With GGA-PBEsol, we obtain for Se substituting for P (next to 3 B and 1 Ga) in GaBP2 (space group P3m1) (under +0.5% of biaxial strain in the (0001) plane, 1 in 18) a lattice parameter a of 3.509 angstrom, a unit-cell edge length c of 5.913 angstrom, a mean dopant-site bond length (CN = 4) of 2.375 angstrom and a volume change per atom of 0.134 %. With GGA-PBE, we obtain for an ultrathin sheet of tin selenide SnSe2 a lattice parameter a of 3.869 angstrom, a mean nearest-neighbor separation of 2.745 angstrom, a thickness between the outermost atoms of 3.192 angstrom and a mean interatomic distance between selenium and its 3 nearest neighbouring atoms of 2.745 angstrom. With HSE06@PBE, we obtain for alpha-Bi2Te3 a computed smallest valence-to-conduction band gap at the same k-point of 0.759 eV. In experiments on it, the smallest direct gap is 0.18 eV. With r²SCAN, we obtain for a neutral vacant Fe site in monoclinic potassium iron selenide KFeSe2 (space group C2, No. 5) (relative to the pure elements, supercell of 32 atoms) a formation energy E_f of 3.20 eV. With PET-OMAD-S (machine-learned potential), we obtain for a Pt-on-Ir substitution in L12 HfIr3 (sublattice concentration 1/24) a substitution energy E_sub of -0.47 eV. Calculations on a neutral vacant Sc site in hexagonal intermetallic ScSn3 (space group P63/mmc, No. 194) (supercell size: 24 atoms, chemical potential limit: Sc-rich) with MACE-MPA-0 (machine-learned potential) yield a formation energy E_f of 1.32 eV. Calculations on wurtzite BN(11-20) (5.1-Å-thick slab) with GGA-PBEsol yield a VBM depth below vacuum of 6.62 eV. With r²SCAN, we obtain for triclinic I5 La3 Si1(100) (space group P-1, No. 2) (7.8-Å-thick slab) a mean nearest-neighbor separation of 2.974 angstrom, a height difference between the highest and lowest nuclei in the film of 7.172 angstrom and a shortest interatomic distance d_min of 2.230 angstrom. With PET-MAD-S 1.6 (machine-learned potential), we obtain for cubic intermetallic Mg3Bi (space group Pm-3m, No. 221) an E_form of -0.12 eV/atom. With HSEsol, we obtain for a neutral vacant Ga site (site 2 of 4) in trigonal scandium gallium nitride ScGa2N3 (space group P3m1, No. 156) (supercell of 48 atoms) (remark: doubtful) a total spin magnetic moment of the cell of 3 Bohr magnetons. Calculations on a neutral O vacancy (site 3 of 4) in MgCdZn4O6 (space group P2/m) (24-atom cell, from the pure elements) with MACE-MPA-0 (machine-learned potential) yield a formation energy E_f of 4.58 eV. Calculations on Ni7Pt (space group Fm-3m) with revTPSS yield a density of states within about 0.4 eV of the Fermi energy of 1.350 states/eV per atom, a spin polarisation near the Fermi level of -63.40 % and a largest local spin magnetic moment μ_spin of 0.775 Bohr magnetons.